With rev-vdW-DF2, we obtain for the band of the symmetric Si-C stretch of CH3 bonded to Si (one mode per cell) at the reacting site after the step O-H* + SiMe2(NMe2)2 → O-SiMe2(NMe2)* + HNMe2 on hydroxylated (0001) surface of α-Al2O3 at a bridging OH coverage of 15.3 nm⁻² (1.4 nm² supercell) (remark: not checked against measurements; the product may have lower forms) an IR intensity per cell with the field normal to the surface of 0.0 km/mol.

With PBEsol, we obtain for the band of the symmetric N-C stretch of CH3 bonded to N (one mode per cell) at the reacting site before the step O-Hf(C5H5)(NMe2)(OH)* + H2O → O-Hf(C5H5)(OH)2* + HNMe2 (earlier: HfCp(NMe2)3 binds at O-H and loses NMe2 as HNMe2, then H2O replaces the grafted group's NMe2 with OH, releasing HNMe2) on α-cristobalite SiO2(101) with 4.9 single silanols per nm² (1.6 nm² cell) (remark: not checked against measurements; rough, from few k-points) a sum of the two in-plane components of the infrared intensity per cell of 120 km/mol.